Computed values

Crystal	Symmetry	Functional	Calculated direct band gap [eV]
B3PAsSb	Imm2	HSE06	1.233